Computed values

PET-MAD run on hexagonal ScMnSi(11-21) surface (P-62m, hexagonal) finished: E_ads(CH4, molecular) (MLIP energies and geometries) = -0.43 eV
PET-MAD run on tetragonal DyNi2As2(103) surface (I4/mmm, tetragonal) finished: E_ads(CH4, molecular) (MLIP energies and geometries) = -0.22 eV